{"compound": "Ru(0001) surface with a 1/4 ML p(2×2) oxygen adlayer in hcp hollow sites", "system": "Br atom (bonded to 3 Ru of the surface) of reacted HBr (split into Br (on Ru) and H (on Ru)), coverage 0.99 × 10¹⁴ cm⁻²", "method": "PBEsol ΔSCF on r2SCAN+rVV10 geometries", "remark": "not checked against measurements; other products may be lower", "core-level Br 3d5/2 binding-energy shift (relative to Br bonded to H in gaseous HBr, after adding the adsorbate-free surface's work function) [eV]": -2.84}
{"compound": "α-cristobalite SiO2(101) with 4.9 single silanols per nm²", "system": "Br atom (bonded to Hf; accepting an H bond from O; one of 4 alike) of intact adsorbed HfBr4, coverage 0.61 per nm²", "method": "r2SCAN ΔSCF on r2SCAN+rVV10 geometries", "remark": "not checked against measurements", "core-level Br 3d5/2 binding-energy shift (relative to Br bonded to Hf in gaseous HfBr4) [eV]": -1.67, "initial-state part of the Br 3d5/2 shift (relative to Br bonded to Hf in gaseous HfBr4) [eV]": -0.94, "final-state (screening) part of the Br 3d5/2 shift (relative to Br bonded to Hf in gaseous HfBr4) [eV]": -0.73}
{"compound": "bare Ir(111)", "system": "Br atom (in Br2Si; bonded to Si) of reacted SiBr4 (split into Br2Si (on Ir) and 2 × Br (on Ir)), coverage 0.98 per nm²", "method": "r2SCAN ΔSCF on r2SCAN+rVV10 geometries", "remark": "not checked against measurements; other products may be lower", "core-level Br 3d5/2 binding-energy shift (relative to Br bonded to Si in gaseous SiBr4, after adding the adsorbate-free surface's work function) [eV]": -1.88, "initial-state part of the Br 3d5/2 shift (relative to Br bonded to Si in gaseous SiBr4, after adding the adsorbate-free surface's work function) [eV]": 0.32, "final-state (screening) part of the Br 3d5/2 shift (relative to Br bonded to Si in gaseous SiBr4, after adding the adsorbate-free surface's work function) [eV]": -2.20}
{"compound": "β-Si3N4 (0001) with surface densities of 6.0 nm⁻² for NH2 and 6.0 nm⁻² for NH", "system": "Br atom (in Br3Hf; bonded to Hf; accepting an H bond from N; one of 3 alike) of the adsorbed product of the step N-H* + HfBr4 → N-HfBr3* + HBr, coverage 0.67 × 10¹⁴ cm⁻²", "method": "PBEsol ΔSCF on r2SCAN+rVV10 geometries", "remark": "not checked against measurements; the product may have lower forms", "core-level Br 3d5/2 binding-energy shift (relative to Br bonded to Hf in gaseous HfBr4) [eV]": -4.07}